Computed values

Crystal, Case, Method, Remark, Result
reaction Ru(cymene)(tmm)* → Ru(cymene)* + tmm* on Ru(0001) precovered with 7.5 O per nm², "1.59 nm² cell, cymene: p-cymene, tmm: trimethylenemethane", harmonic transition-state theory on optB88-vdW//rev-vdW-DF2, "the same calculation in rev-vdW-DF2 missed its lab check on clean surfaces' barriers; only an estimate, as no saddle converged; may be too fast, as any rise to the separated fragments isn't counted", log10 of the rate constant of the forward reaction in s⁻¹ at 200 °C 10.8; log10 of the rate constant of the forward reaction in s⁻¹ at 300 °C 11.1; log10 of the rate constant of the forward reaction in s⁻¹ at 400 °C 11.4
the reaction TaH(NH3)Cp2* → TaH(NH2)Cp2* + H* on N-terminated ε-TaN(10-11), -, harmonic transition-state theory on rev-vdW-DF2, "this method missed its lab check on barriers; an adsorbate's ring lies on the surface, and has nearly left its metal", "log10 of the rate constant of the forward reaction in s⁻¹ at 200 °C 7.4; log10 of the rate constant of the forward reaction in s⁻¹ at 300 °C 8.3; log10 of the rate constant of the forward reaction in s⁻¹ at 400 °C 9.0; log10 of the reverse rate constant in s⁻¹ at 300 °C, per site at unit coverages -5.7"